Calculated properties

* Li2Fe2PAs [#99], AFM, alternating (100) planes: DFT-PBEsol magnetization M 0.00 μ_B/atom
* NiBi [#194], using the NiSb cell parameters: DFT (LDA) magnetization M 0.00 μ_B/atom
* InScMn2O6 [P-3m1], spins alternating (0001) planes: DFT-PBE magnetization M 0.00 μ_B/atom
* NiCoPt2 [#65], (010) plane strained biaxially by -1%: vdW-DF-cx magnetization M 0.78 μ_B/atom